Computed values

K2IrH2F8 in P2_1/c
functional: r2SCAN
me* along a: 25 m₀

Sr2MgSbAs in Cmc2_1
functional: r2SCAN+rVV10
me* along a: 0.16 m₀
electron effective mass me* along the c direction: 0.77 m₀
electron effective mass along [010]: 1.2 m₀

NaCa2ReN4 in Pmn2_1
functional: r2SCAN
electron effective mass along [010]: 1.7 m₀
electron effective mass me* along the c direction: 2.2 m₀
me* along a: 5.1 m₀

Yb2(CN2)3 in R-3c
functional: r2SCAN
me* (∥ ab): 38 m₀
electron effective mass me* along the c direction: 19 m₀